DFT results

At the r2SCAN + SOC level, electrons in Sn(AsO4)F in Pnma shows a Seebeck coefficient S at T = 900 K and doping concentration 1e+18 cm⁻³ of -514 μV K⁻¹, a Seebeck coefficient S at T = 900 K and doping concentration 1e+19 cm⁻³ of -318 μV K⁻¹ and a Seebeck coefficient S at T = 900 K and doping concentration 1e+20 cm⁻³ of -140 μV K⁻¹. At the HSE06 + SOC level, conduction-band electrons in RbBe2(BO3)F2 in R-3c, #167 shows a Seebeck coefficient S at T = 900 K and doping concentration 1e+18 cm⁻³ of -562 μV K⁻¹, a Seebeck coefficient S at T = 900 K and doping concentration 1e+19 cm⁻³ of -365 μV K⁻¹ and a Seebeck coefficient S at T = 900 K and doping concentration 1e+20 cm⁻³ of -180 μV K⁻¹. According to r2SCAN + SOC, conduction-band electrons in LiTbGe in P-62m, #189 (remark: The undoped crystal's own electrons and holes change the coefficient by 10 μV/K or more up to 10¹⁹ per cm³ at 300 K, up to 10²⁰ at 600 K and up to 10²⁰ at 900 K, and the second set's often at heavier doping and lower temperature too. Those values hang on the overlap, and on giving electrons and holes the same relaxation time. r2SCAN can close a real gap. In the DFT code and without spin-orbit coupling, HSE06 gives these bands no gap) has a Seebeck coefficient S at T = 900 K and doping concentration 1e+18 cm⁻³ of -29 μV K⁻¹, a Seebeck coefficient S at T = 900 K and doping concentration 1e+19 cm⁻³ of -31 μV K⁻¹, a Seebeck coefficient S at T = 900 K and doping concentration 1e+20 cm⁻³ of -52 μV K⁻¹ and a Seebeck coefficient S at T = 900 K and doping concentration 1e+21 cm⁻³ of -39 μV K⁻¹. At the r2SCAN + SOC level, positive charge carriers (holes) in InVO4 in I4_1/amd, #141 shows a Seebeck coefficient S at T = 900 K and doping concentration 1e+18 cm⁻³ of 825 μV K⁻¹, a Seebeck coefficient S at T = 900 K and doping concentration 1e+19 cm⁻³ of 627 μV K⁻¹, a Seebeck coefficient S at T = 900 K and doping concentration 1e+20 cm⁻³ of 429 μV K⁻¹ and a Seebeck coefficient S at T = 900 K and doping concentration 1e+21 cm⁻³ of 239 μV K⁻¹. According to HSE06 + SOC, conduction-band electrons in MgHg3S4 in P-43m, #215 has a Seebeck coefficient S at T = 900 K and doping concentration 1e+18 cm⁻³ of -391 μV K⁻¹, a Seebeck coefficient S at T = 900 K and doping concentration 1e+19 cm⁻³ of -204 μV K⁻¹ and a Seebeck coefficient S at T = 900 K and doping concentration 1e+20 cm⁻³ of -73 μV K⁻¹. At the HSE06 + SOC level, positive charge carriers (holes) in Sr4SbPO in I4mm, #107 shows a Seebeck coefficient S at T = 900 K and doping concentration 1e+18 cm⁻³ of 629 μV K⁻¹, a Seebeck coefficient S at T = 900 K and doping concentration 1e+19 cm⁻³ of 431 μV K⁻¹, a Seebeck coefficient S at T = 900 K and doping concentration 1e+20 cm⁻³ of 242 μV K⁻¹ and a Seebeck coefficient S at T = 900 K and doping concentration 1e+21 cm⁻³ of 98 μV K⁻¹. According to r2SCAN + SOC, holes in β-TaON in P21/c has a Seebeck coefficient S at T = 900 K and doping concentration 1e+18 cm⁻³ of 836 μV K⁻¹, a Seebeck coefficient S at T = 900 K and doping concentration 1e+19 cm⁻³ of 638 μV K⁻¹, a Seebeck coefficient S at T = 900 K and doping concentration 1e+20 cm⁻³ of 440 μV K⁻¹ and a Seebeck coefficient S at T = 900 K and doping concentration 1e+21 cm⁻³ of 247 μV K⁻¹. At the HSE06 + SOC level, electrons in Y2SiO4Se in Pbcm shows a Seebeck coefficient S at T = 900 K and doping concentration 1e+18 cm⁻³ of -752 μV K⁻¹, a Seebeck coefficient S at T = 900 K and doping concentration 1e+19 cm⁻³ of -553 μV K⁻¹, a Seebeck coefficient S at T = 900 K and doping concentration 1e+20 cm⁻³ of -356 μV K⁻¹ and a Seebeck coefficient S at T = 900 K and doping concentration 1e+21 cm⁻³ of -169 μV K⁻¹. At the r2SCAN + SOC level, conduction-band electrons in Na2TeO3 in P2_1/c, #14 shows a Seebeck coefficient S at T = 900 K and doping concentration 1e+18 cm⁻³ of -722 μV K⁻¹, a Seebeck coefficient S at T = 900 K and doping concentration 1e+19 cm⁻³ of -524 μV K⁻¹, a Seebeck coefficient S at T = 900 K and doping concentration 1e+20 cm⁻³ of -327 μV K⁻¹ and a Seebeck coefficient S at T = 900 K and doping concentration 1e+21 cm⁻³ of -143 μV K⁻¹. At the HSE06 + SOC level, positive charge carriers (holes) in BaSrGa4O8 in Imm2, #44 shows a Seebeck coefficient S at T = 900 K and doping concentration 1e+18 cm⁻³ of 875 μV K⁻¹, a Seebeck coefficient S at T = 900 K and doping concentration 1e+19 cm⁻³ of 677 μV K⁻¹, a Seebeck coefficient S at T = 900 K and doping concentration 1e+20 cm⁻³ of 479 μV K⁻¹ and a Seebeck coefficient S at T = 900 K and doping concentration 1e+21 cm⁻³ of 282 μV K⁻¹. At the r2SCAN + SOC level, holes in Ag2Ga2SeS3 in C2 shows a Seebeck coefficient S at T = 900 K and doping concentration 1e+18 cm⁻³ of 759 μV K⁻¹, a Seebeck coefficient S at T = 900 K and doping concentration 1e+19 cm⁻³ of 563 μV K⁻¹, a Seebeck coefficient S at T = 900 K and doping concentration 1e+20 cm⁻³ of 367 μV K⁻¹ and a Seebeck coefficient S at T = 900 K and doping concentration 1e+21 cm⁻³ of 182 μV K⁻¹. At the r2SCAN + SOC level, positive charge carriers (holes) in BiCdS2Br in C2/m, #12 shows a Seebeck coefficient S at T = 900 K and doping concentration 1e+18 cm⁻³ of 774 μV K⁻¹, a Seebeck coefficient S at T = 900 K and doping concentration 1e+19 cm⁻³ of 576 μV K⁻¹, a Seebeck coefficient S at T = 900 K and doping concentration 1e+20 cm⁻³ of 379 μV K⁻¹ and a Seebeck coefficient S at T = 900 K and doping concentration 1e+21 cm⁻³ of 191 μV K⁻¹.